Computed values

## Heusler-type Mn3Si
DFT (r2SCAN) results
G: 83 GPa
E: 217 GPa

## ScLuC [R3]
DFT (r2SCAN) results
G: 60 GPa
E: 145 GPa

## RuReP [Pnma]
DFT (r2SCAN) results
G: 143 GPa
E: 370 GPa

## MgCa2Te3 [Cmc21]
r2SCAN+rVV10 results
G: 27 GPa
E: 67 GPa

## SnMgBa [P4/nmm]
DFT-PBEsol results
G: 21 GPa
E: 53 GPa

## SrCu7O12 [Im-3]
DFT (r2SCAN) results
G: 78 GPa
E: 206 GPa

## CrVO3 [Ibca]
r2SCAN+U results
G: 96 GPa
E: 251 GPa

## MoCu3AsSe3 [Cmc21]
DFT (r2SCAN) results
G: 26 GPa
E: 65 GPa

## Ir2Ru3V [Cmcm]
DFT (r2SCAN) results
G: 194 GPa
E: 488 GPa

## Hf4Sc4C7 [P2/m]
DFT (r2SCAN) results
G: 123 GPa
E: 298 GPa

## Nb4Ra2O7 [I4/mmm]
DFT (r2SCAN) results
G: 78 GPa
E: 200 GPa

## CuInTe2 [I-42d]
r2SCAN+rVV10 results
G: 22 GPa
E: 57 GPa
experiment: Young's modulus = 64 GPa (chalcopyrite, ultrasound)

## Be4Cu3Pt [Im-3m]
DFT (r2SCAN) results
G: 70 GPa
E: 184 GPa

## Pd3RhFe6 [C2/m]
DFT (r2SCAN) results
G: 56 GPa
E: 153 GPa

## HgSrTe2 [I4/mcm]
r2SCAN+rVV10 results
G: 23 GPa
E: 58 GPa

## TmHfN2 [Fd-3m]
DFT (r2SCAN) results
G: 177 GPa
E: 424 GPa